Within DFT-r2SCAN, tetragonal AsMnNb (#129) is found to have a ΔH$_{f}$ of -0.47 eV atom⁻¹.
Li2LuScO4 (I-4m2) was studied in DFT-r2SCAN, where its computed E$_{gap}$ equals 4.37 eV.
Within DFT-HSE06, β-BaF$_{6}$Zr is found to have a computed E$_{gap}$ of 8.72 eV.
Within r2SCAN+rVV10, LuCrSe3 (Pnma) is found to have a volumetric mass density of 7.29 g/cm^3, an energy relative to competing phases of 50 meV atom⁻¹ and an atomization energy per atom of 4.70 eV atom⁻¹.
rhombohedral BaO$_{6}$SrTi$_{2}$ (#160) was studied in DFT-r2SCAN, where its ΔH$_{f}$ equals -3.42 eV atom⁻¹.
Within DFT-r2SCAN, CsRhAgAs (P4/nmm) is found to have a volumetric mass density of 6.40 g/cm^3, an atomization energy per atom of 3.37 eV atom⁻¹ and a DOS at E$_{F}$ of 0.322 per eV per atom.
Within a learned potential, which relaxed it where DFT didn't, monoclinic CsCu$_{3}$Se$_{2}$ (#5) is found to have a MLIP-relaxed volume of 31.29 Å^3/atom, a formation energy after relaxation with a machine-learned potential only of -0.471 eV atom⁻¹ and a ΔE$_{hull}$ from MLFF-only structural relaxation of 122 meV atom⁻¹.
Within DFT (LDA), NbV2Co3 (R3m) is found to have a volumetric mass density of 8.68 g/cm^3 and a DOS at E$_{F}$ of 1.15 per eV per atom.